Calculated properties

B2GP-PLYP-D3(BJ)//ωB97X-D3(BJ) gives the reaction Nb(OH)4(g) + e⁻ → Nb(OH)3(g) + OH⁻(g) (remark: not checked against measurements; a ground state's spin is unsure) a minimum energy thermochemically required for the reaction at 0 K of 2.73 eV. PBE0-D3(BJ)//ωB97X-D3(BJ) predicts that the reaction ZrCl(OH)3(g) + e⁻ → Zr(OH)3⁺(g) + Cl⁻(g) + e⁻ (remark: not checked against measurements) has a minimum energy thermochemically required for the reaction at 0 K of 7.90 eV. ωB97M-V//ωB97X-D3(BJ) predicts that the gas-phase dissociative electron attachment e⁻ + C2H5F → C2H5⁻ + F (parent molecule: fluoroethane) (remark: not checked against measurements) has a minimum energy thermochemically required for the reaction at 0 K of 5.07 eV. B2GP-PLYP-D3(BJ)//ωB97X-D3(BJ) gives the gas-phase dissociative ionization e⁻ + TeH(CF3) → TeH + CF3⁺ + 2 e⁻ (remark: not checked against measurements) a minimum energy thermochemically required for the reaction at 0 K of 11.15 eV. PBE0-D3(BJ)//ωB97X-D3(BJ) predicts that the gas-phase dissociative electron attachment e⁻ + AlCl2(NMe3) → AlCl(NMe3) + Cl⁻ (remark: not checked against measurements) has a minimum energy thermochemically required for the reaction at 0 K of 0.34 eV. PBE0-D3(BJ)//ωB97X-D3(BJ) predicts that the Te(NH2)⁺ + Cl + 2e⁻ channel in electron ionization of gaseous TeCl(NH2) (remark: not checked against measurements; a ground state's spin is unsure) has a minimum energy thermochemically required for the reaction at 0 K of 10.90 eV. B2GP-PLYP-D3(BJ)//ωB97X-D3(BJ) gives the gas-phase dissociative ionization e⁻ + GeH3(NHtBu) → GeH3⁺ + NHtBu + 2 e⁻ (remark: not checked against measurements) a minimum energy thermochemically required for the reaction at 0 K of 11.25 eV. CCSD(T)//ωB97X-D3(BJ) predicts that the reaction BF(NH2)2(g) + e⁻ → BF(NH2)(g) + NH2⁻(g) (remark: not checked against measurements) has a minimum energy thermochemically required for the reaction at 0 K of 4.82 eV. PBE0-D3(BJ)//ωB97X-D3(BJ) predicts that the gas-phase ion-pair formation e⁻ + V(OH) → V⁺ + OH⁻ + e⁻ (remark: not checked against measurements) has a minimum energy thermochemically required for the reaction at 0 K of 9.50 eV. ωB97M-V//ωB97X-D3(BJ) predicts that the gas-phase dissociative ionization e⁻ + GaMe3(NMe3) → GaMe3 + NMe3⁺ + 2 e⁻ (remark: not checked against measurements) has a minimum energy thermochemically required for the reaction at 0 K of 8.60 eV. PBE0-D3(BJ)//ωB97X-D3(BJ) gives the gas-phase dissociative ionization e⁻ + PH2Et → PHEt⁺ (rearranged) + H + 2 e⁻ (remark: not checked against measurements) a minimum energy thermochemically required for the reaction at 0 K of 11.23 eV. CCSD(T)//ωB97X-D3(BJ) predicts that the gas-phase dissociative electron attachment e⁻ + AlMe2(OEt) → AlMe(OEt)⁻ + CH3 (remark: not checked against measurements) has a minimum energy thermochemically required for the reaction at 0 K of 2.34 eV. CCSD(T)//ωB97X-D3(BJ) predicts that the gas-phase dissociative ionization e⁻ + SiMe2(OiPr) → SiMe(OiPr) + CH3⁺ + 2 e⁻ (remark: not checked against measurements) has a minimum energy thermochemically required for the reaction at 0 K of 11.95 eV. B2GP-PLYP-D3(BJ)//ωB97X-D3(BJ) gives the gas-phase dissociative electron attachment e⁻ + Mo(NtBu)2H → Mo(NtBu)H + NtBu⁻ (remark: not checked against measurements; the double hybrid and the other functionals disagree) a minimum energy thermochemically required for the reaction at 0 K of 5.15 eV. r2SCAN-D4//ωB97X-D3(BJ) predicts that the gas-phase dissociative electron attachment e⁻ + Al(OMe)2 → Al(OMe) + OCH3⁻ (remark: not checked against measurements) has a minimum energy thermochemically required for the reaction at 0 K of 1.40 eV. CCSD(T)//ωB97X-D3(BJ) predicts that electron ionization of gaseous ZrO(OH)2 with neutral loss of ZrO(OH) to leave OH⁺ and 2 free electrons (remark: not checked against measurements) has a minimum energy thermochemically required for the reaction at 0 K of 18.19 eV. PBE0-D3(BJ)//ωB97X-D3(BJ) gives the gas-phase dissociative electron attachment e⁻ + MoF5(NHtBu) → MoF4(NHtBu)⁻ + F (remark: not checked against measurements) a minimum energy thermochemically required for the reaction at 0 K of 0.78 eV. r2SCAN-D4//ωB97X-D3(BJ) gives the gas-phase dissociative electron attachment e⁻ + OsO2 → OsO⁻ + O (remark: not checked against measurements) a minimum energy thermochemically required for the reaction at 0 K of 4.72 eV. ωB97M-V//ωB97X-D3(BJ) predicts that the gas-phase dissociative electron attachment e⁻ + GeMe2(iPr) → GeMe(iPr)⁻ + CH3 (remark: not checked against measurements) has a minimum energy thermochemically required for the reaction at 0 K of 1.46 eV. r2SCAN-D4//ωB97X-D3(BJ) gives the gas-phase dissociative electron attachment e⁻ + Ge(vinyl) → Ge⁻ + C2H3 (remark: not checked against measurements) a minimum energy thermochemically required for the reaction at 0 K of 1.50 eV. ωB97M-V//ωB97X-D3(BJ) gives the gas-phase dissociative ionization e⁻ + RuEt(CO) → Ru(CO)⁺ + C2H5 + 2 e⁻ (remark: not checked against measurements) a minimum energy thermochemically required for the reaction at 0 K of 9.81 eV. ωB97M-V//ωB97X-D3(BJ) gives the gas-phase ion-pair formation e⁻ + SiF(NMe2) → SiF⁺ + NMe2⁻ + e⁻ (remark: not checked against measurements) a minimum energy thermochemically required for the reaction at 0 K of 10.90 eV. B2GP-PLYP-D3(BJ)//ωB97X-D3(BJ) predicts that the gas-phase dissociative ionization e⁻ + disilazane → NSi2H6 + H⁺ + 2 e⁻ (remark: not checked against measurements) has a minimum energy thermochemically required for the reaction at 0 K of 18.20 eV. r2SCAN-D4//ωB97X-D3(BJ) gives the gas-phase ion-pair formation e⁻ + GeH(OH)3 → GeH(OH)2⁺ + OH⁻ + e⁻ (remark: not checked against measurements) a minimum energy thermochemically required for the reaction at 0 K of 10.26 eV. B2GP-PLYP-D3(BJ)//ωB97X-D3(BJ) gives the gas-phase ion-pair formation e⁻ + HfF4(thf) → HfF4⁻ + THF⁺ + e⁻ (thf: tetrahydrofuran) (remark: not checked against measurements) a minimum energy thermochemically required for the reaction at 0 K of 10.05 eV. PBE0-D3(BJ)//ωB97X-D3(BJ) gives the gas-phase ion-pair formation e⁻ + AlMe(NH2) → Al(NH2)⁺ + CH3⁻ + e⁻ (remark: not checked against measurements) a minimum energy thermochemically required for the reaction at 0 K of 10.17 eV. B2GP-PLYP-D3(BJ)//ωB97X-D3(BJ) gives the gas-phase dissociative ionization e⁻ + CMe → C⁺ + CH3 + 2 e⁻ (remark: not checked against measurements) a minimum energy thermochemically required for the reaction at 0 K of 14.93 eV. ωB97M-V//ωB97X-D3(BJ) predicts that the gas-phase dissociative ionization e⁻ + AsH2(OEt) → AsH(OEt)⁺ + H + 2 e⁻ (remark: not checked against measurements) has a minimum energy thermochemically required for the reaction at 0 K of 10.72 eV. B2GP-PLYP-D3(BJ)//ωB97X-D3(BJ) predicts that the gas-phase dissociative electron attachment e⁻ + CH2SiMe3 → SiMe3⁻ + CH2 (parent molecule: trimethylsilylmethyl radical) (remark: not checked against measurements) has a minimum energy thermochemically required for the reaction at 0 K of 3.53 eV. PBE0-D3(BJ)//ωB97X-D3(BJ) gives the CF3⁺ + HCO + 2e⁻ channel in electron ionization of gas-phase CF3CHO (parent molecule: trifluoroacetaldehyde) a minimum energy thermochemically required for the reaction at 0 K of 12.46 eV. CCSD(T)//ωB97X-D3(BJ) predicts that dissociative electron capture by gaseous SiH2(OSiH3) to give SiH(OSiH3)⁻ and atomic hydrogen (remark: not checked against measurements) has a minimum energy thermochemically required for the reaction at 0 K of 1.74 eV. B2GP-PLYP-D3(BJ)//ωB97X-D3(BJ) gives the gas-phase ion-pair formation e⁻ + tBuF → tBu⁺ + F⁻ + e⁻ (parent molecule: tert-butyl fluoride) (remark: not checked against measurements) a minimum energy thermochemically required for the reaction at 0 K of 8.22 eV.